Computed values

NaBaTiNbO6 (No. 160) by HSE06 -> calculated least direct gap 3.83 eV, calculated band gap with spin-orbit coupling 3.81 eV, density 5.23 g/cm³, energy above competing phases 22 meV/atom
Sc3AlO (Pm-3m) by r2SCAN -> density 3.54 g/cm³, energy above competing phases -39 meV/atom, cohesive energy 5.27 eV/atom, states at Fermi level 0.64 per eV per atom